lithium formate monohydrate (CH3LiO3) by r²SCAN+rVV10 → m_h* (∥ c) 6.8 m_e, effective mass of holes in the a direction 14 m_e, hole effective mass along the b axis 20 m_e
Li2Ni2PtO6 [C2/m] by r²SCAN+U → hole effective mass along the b axis 1.8 m_e, effective mass of holes at an angle of 2° to [101] 1.9 m_e, effective mass of holes at an angle of 3° to [10−1] 5.4 m_e
Ac6 O12 U1 [R-3] by r2SCAN meta-GGA → in-plane (ab) hole effective mass 4.8 m_e, m_h* (∥ c) 20 m_e
Rh2O3(II)-type ferric oxide [Pbcn] by r²SCAN+U → m_h* (∥ c) 1.4 m_e, hole effective mass along the b axis 2.1 m_e, effective mass of holes in the a direction 3.0 m_e
C15H18N2 [P-1] by r²SCAN+rVV10 → effective mass of holes at an angle of 16° to [01−1] 2.5 m_e, hole effective mass at 17° from the normal to the bc plane 8.2 m_e, effective mass of holes at an angle of 15° to [011] 16 m_e
Ca1 S3 U1 [Pnma] by r2SCAN meta-GGA → hole effective mass along the b axis 1.5 m_e, effective mass of holes in the a direction 14 m_e
Cl6 Ni1 Rh1 Tl1 [P312] by r²SCAN+U+rVV10 → in-plane (ab) hole effective mass 4.8 m_e, m_h* (∥ c) 3.2 m_e
Na2H2P2O7·6H2O [C2/c] by r²SCAN+rVV10 → hole eff. mass (4° from c) 5.9 m_e, hole effective mass at 4° from the normal to the bc plane 43 m_e